Simulation summary

Crystal	Symmetry	Theory	Static dielectric constant	observed
CaBiO2Cl	P21/m	DFT-r2SCAN	12.8	-
CaSO4	P6222	DFT-r2SCAN	6.0	CaSO4 (Cmcm): static permittivity = 5.6
K2PtS2	Immm	DFT-r2SCAN	8.4	-
orthorhombic LiSrN	Pnma	r2SCAN+rVV10	13.0	-
orthorhombic Ca₂LuAgSe₄	Cmmm	r2SCAN+rVV10	21.8	-
hexagonal KBaP	P6₃/mmc	r2SCAN+rVV10	20.7	-
trigonal ZrGe₂O₆	P-31m	DFT-r2SCAN	20.5	-
tetragonal BeB₂Se₄	P4₂/m	DFT-r2SCAN	4.6	-
monoclinic Pb₂VO₂(SeO₃)₂Cl	P2₁	DFT-r2SCAN	24.9	-
monoclinic AcBiSb₂O₈	C2	DFT-r2SCAN	17.4	-
orthorhombic RbYMo₂O₈	Pbcn	DFT-r2SCAN	9.4	-
BiSbO3	F-43m	r2SCAN+rVV10	12.6	-
cubic LiAlF₄	F-43m	DFT-r2SCAN	2.3	-
trigonal YOF	P-3m1	r2SCAN+D4	10.5	-
cubic CsTi₂O₃F₃	F-43m	DFT-HSE06	17.1	-
trigonal Th₂N₂S	P-3m1	DFT-r2SCAN	21.8	-
tetragonal LaAgTa₂O₇	I-4m2	DFT-r2SCAN	35.9	-
monoclinic Na₂B₂Se₇	C2/c	r2SCAN+rVV10	10.6	-
TiO₂-II	-	r2SCAN+rVV10	59.9	TiO2 (rutile, P42/mnm): static permittivity = 173 (single crystal, along the principal crystal axis)
Ca2TiO4	Pnma	DFT-r2SCAN	8.4	-
CuNbCl6	R-3	DFT-r2SCAN	26.9	-
orthorhombic LiAuSe	Cmcm	r2SCAN+rVV10	11.2	-
HgAsO3	P-31m	r2SCAN+rVV10	11.3	-
KBiO2	C2/c	DFT-HSE06	12.6	-